DFT results

We ran LAK on r2SCAN geometries on an In atom (bonded to 5 O at 2.09 to 2.16 Å) in amorphous InGaZnO4 of low density (5.53 g/cm³) (defect-free, quenched sample 4) (remark: such values missed their lab check, which had only other elements; a learned potential made the glass) and found that its quadrupole coupling C_Q of ¹¹⁵In is 215 MHz.